Computed values

- Ba3Zr2S7 (I4/mmm): r2SCAN+rVV10 and r2SCAN electron Frohlich coupling 1.52, electron polaron binding 54 meV, electron polaron mass 0.47 m_e, hole Frohlich coupling 2.40, hole polaron binding 86 meV, hole polaron mass 1.5 m_e